ordered Ga2S1.5Te1.5 (Cm) by mBEEF => calculated band gap Eg 0.00 eV
BaLa2Pt (R-3m), (11-20) surface, slab thickness = 4.2 Å by HISS => calculated band gap Eg 0.00 eV
Bi3InS6 (P21/m), (010) surface, 6.0 Å film by HSEsol => calculated band gap Eg 1.97 eV
PbCdSn2Te4 (C2/m), (010) surface, 6.6 Å film by HSE06 => calculated band gap Eg 0.33 eV
Cu2Si (P-62m) by HSE06 => calculated band gap Eg 0.00 eV
aluminium niobate (AlNbO4) (P2/c), (001) surface, slab thickness = 4.9 Å by HSE03 => calculated band gap Eg 3.91 eV
AlCu, (010) film, about 8 Å thick (on the ordered crystal's own axes), with Ti for the outermost Al by PBEsol => calculated band gap Eg 0.00 eV
WCr2, (10-10) film, about 8 Å thick by HISS => calculated band gap Eg 0.00 eV
Zr2TiAu (P4/mmm) by LDA => calculated band gap Eg 0.00 eV
ordered Mg0.4Hg0.2Zn0.4Se (I-4m2), (100) surface, slab thickness = 8.3 Å by HSE06 => calculated band gap Eg 2.23 eV
TiSiSb (P4/nmm) by HSE06 => calculated band gap Eg 0.00 eV
Zr4NiBi2 (I4/mcm), (101) surface, 11.5 Å film by r2SCAN+rVV10 => calculated band gap Eg 0.00 eV
ordered Zn0.4Cd0.2Hg0.4Se0.4Te0.6 (P1) by HSE06 => calculated band gap Eg 0.92 eV
ordered Sn0.5Ge0.5Se0.5Te0.5 (R3m) by HSE06 => calculated band gap Eg 0.41 eV
ZrIrP (P-62m), (10-10) surface, 16.6 Å film by rev-vdW-DF2 => calculated band gap Eg 0.00 eV
CBiO3 (R-3m) by HSE06+D3 => calculated band gap Eg 2.60 eV
Sc5Ru4Au (P4/mmm), (110) surface, slab thickness = 4.5 Å by PBEsol => calculated band gap Eg 0.00 eV
CoPt2Ni, thin (100)-oriented layer, film thickness ca. 9 Å, Miller indices {110} in the underlying tetragonal lattice, Ru substitution at the outermost Pt positions by HISS => calculated band gap Eg 0.00 eV
CaMgS2, thin (001)-oriented layer, around 8 Å in thickness, indices relative to the ordered structure's axes by HISS => calculated band gap Eg 4.63 eV
palladium phosphide sulfide (PdPS) (P2_13) by r²SCAN => calculated band gap Eg 0.00 eV [experiment: PdPS (Pbcn): optical gap 1.38 eV (single crystal, 298 K, optical transmission)]
Mg4GaSn (P4/mmm), (101) surface, slab thickness = 3.8 Å by HISS => calculated band gap Eg 0.00 eV
WMo2Ru3 (P-6m2), (11-20) surface, slab thickness = 4.1 Å by HSE06 => calculated band gap Eg 0.00 eV
Rh4Al (I4/m), (110) surface, slab thickness = 16.9 Å by HSE06 => calculated band gap Eg 0.00 eV
KNa2P (Pmmn), (100) surface, slab thickness = 9.8 Å by HSE06 => calculated band gap Eg 0.70 eV